DFT results

formula, symmetry, method, electron effective mass m* [mₑ]
orthorhombic CsCaCuSe2, No. 67, DFT-PBEsol, 0.64